First-principles data

rock-salt BaSe (Fm-3m) by r2SCAN+D3 -> highest phonon frequency as q → 0 including the nonanalytic term 175 1/cm, zone-center LO phonon frequency 175 1/cm [expt.: zone-centre LO phonon 156 cm⁻¹]
tetrapotassium hexaniobate (Pna2$_1$, no. 33) by r2SCAN+rVV10 -> highest phonon frequency as q → 0 including the nonanalytic term 945 1/cm
scheelite-type CaMoO4 (I41/a) by hybrid DFT (HSE06) -> highest phonon frequency as q → 0 including the nonanalytic term 943 1/cm
tetragonal sodium tetrathiophosphate (P-42$_1$c, no. 114) by DFT (r2SCAN) -> highest phonon frequency as q → 0 including the nonanalytic term 558 1/cm